Within r2SCAN on HSE06 geometries, interstitial Fe next to interstitial H in diamond cubic Si in Fd-3m (charge +1, spin 1, about Cs symmetry, nucleus: Si with 4 Si at 2.34 to 2.36 Å and 1 H at 2.41 Å, 4.63 Å from the atom with the most spin) is found to have a N↑ − N↓ in the atom's Voronoi cell of -0.010 electrons.
Within PBEsol on HSE06 geometries, a pair made of a C-on-O substitution and a C-on-O substitution (C_O–C_O) in baddeleyite-type hafnium oxide (charge -1, spin 1/2, on the O site with 4 Hf at a mean 2.20 Å and the O site with 3 Hf at a mean 2.08 Å, about C1 symmetry, nucleus: Hf with 5 O at 2.03 to 2.21 Å and 2 C at 2.14 to 2.17 Å, 2.14 Å from the atom with the most spin) is found to have a N↑ − N↓ in the atom's Voronoi cell of 0.013 electrons.